Simulation summary

DFT-r2SCAN run on Hf5Zr7Fe2Ni2 (C2) (remark: doubtful: it includes the strain energy of another functional's geometry) finished: energy of mixing from Hf6FeNi and Zr6FeNi in the I4/mmm structure = 11.61 meV/atom